First-principles data

With r2SCAN with a full core hole, we obtain for the O atom (of those within 4 Å) whose 1s level changes most at an O vacancy (charge 0) in non-crystalline InGaZnO4 formed by cooling at 270 kelvin per picosecond (remark: such values missed their lab check; a learned potential made the glass; some sites may ionize in a larger cell; some sites aren't minima in HSE06; some sites include a lasting rearrangement of the glass) a mean O K-edge absorption threshold energy over the 3 sites coordinated to 2 In and 2 Zn (defined at 0.25 Mb, 1 eV broadening, energy axis calibrated on the measured ZnO peak) of 531.42 eV, an O K-edge XAS onset energy averaged over the 4 sites coordinated by 3 In (at a cross section of 0.25 Mb, broadened by 1 eV, aligned to the experimental ZnO peak) of 530.94 eV, a 3-site average of the K-shell photoabsorption threshold Eth of O in a coordination environment of 1 In, 1 Ga and 1 Zn (0.25 Mb crossing, 1 eV smearing, calibrated to the experimental ZnO peak position) of 531.28 eV, a normalized first moment of the O K-edge absorption spectrum over 528–548 eV (1 eV broadening, calibrated to the measured ZnO peak, 32-site average) of 538.48 eV, an O K-edge absorption centroid (528–548 eV, 1 eV broadening, calibrated to the measured ZnO peak, minimum over 32 sites) of 537.90 eV and a max E_centroid across 32 sites for O K-edge XAS (528–548 eV, 1 eV broadening, calibrated on the measured ZnO peak) of 538.98 eV.

With r2SCAN with a full core hole, we obtain for an O atom (neighbours Zn at 1.97 Å (which has 4 O), Zn at 2.04 Å (4 O), Zn at 2.11 Å (4 O), In at 2.11 Å (5 O)) in amorphous In-Zn oxide (In:Zn = 1:5) (defect-free, quenched sample 2, 1 eV broadening, energy scale calibrated to ZnO's measured peak) (remark: such values missed their lab check; a learned potential made the glass) a photon energy at which the O K-edge absorption cross section first reaches 0.25 Mb of 531.96 eV, a center of gravity of the O K-edge absorption from 528 to 548 eV of 538.44 eV, a photon energy of the 1st of 3 absorption maxima at the oxygen K edge of 534.1 eV, an O K-edge absorption peak energy (2nd of 3 peaks) of 537.0 eV and an O K-edge absorption peak energy (3rd of 3 peaks) of 547.1 eV.